Calculated properties

LiErO2 (space group I41/amd) | HSE (remark: 4f levels left out) | calculated minimum direct band gap 6.04 eV
CuLi2N (space group Pnma) | HSE | calculated minimum direct band gap 0.74 eV
AgNbRb2S4 (space group Fddd) | HSE | calculated minimum direct band gap 2.87 eV
HfMgS2 (space group P6_3/mmc) | HSE | calculated minimum direct band gap 1.46 eV